{"compound": "clean (0001) facet of Ru", "system": "reaction [C5H7N2]* + Ru(tmm)(CO)3 → [C5H7N2]Ru(tmm)(CO)2* + CO (Ru(tmm)(CO)3 = tricarbonyl(trimethylenemethane)ruthenium) at a full inhibitor layer of 1,3-dimethylimidazol-2-ylidene (bound by IMe → C5H7N2* + ½ H2; 3.8 per nm²), 10 Pa gas pressure, 1.57 nm² cell", "method": "transition-state theory on rev-vdW-DF2//r2SCAN+rVV10", "remark": "not checked against measurements; from a constrained structure, not a true saddle; the final products' energy is unknown; with estimated vibrations", "log10 of the net rate per site in s⁻¹ at 150 °C, ignoring competing reactions": -50.3, "log10 of the net rate per site in s⁻¹ at 250 °C, ignoring competing reactions": -40.9, "log10 of the net rate per site in s⁻¹ at 350 °C, ignoring competing reactions": -34.5}
{"compound": "amorphous Si3N4, surface groups: 4.3 NH2/nm² + 4.3 NH/nm²", "system": "reaction N-H* + Hf(OtBu)4 → N-Hf(OtBu)3* + tBuOH (Hf(OtBu)4 = tetrakis(tert-butoxo)hafnium) at a full inhibitor layer of acetylacetone (enol) (bound by Hacac + NH2* → C5H7O2* + NH3; 3.4 per nm²), less one molecule per cell,, 10 Pa gas pressure, 1.16 nm² cell", "method": "transition-state theory on ωB97M-V//r2SCAN+rVV10", "remark": "not checked against measurements; a higher saddle may lie on the way; crowded by its periodic images; its edge-sharing tetrahedra may be unusually reactive; one patch of a glass that a learned potential made; the slab has a lower form; with estimated vibrations", "log10 of the net rate per site in s⁻¹ at 150 °C, ignoring competing reactions": -34.0, "log10 of the net rate per site in s⁻¹ at 250 °C, ignoring competing reactions": -28.9, "log10 of the net rate per site in s⁻¹ at 350 °C, ignoring competing reactions": -25.3}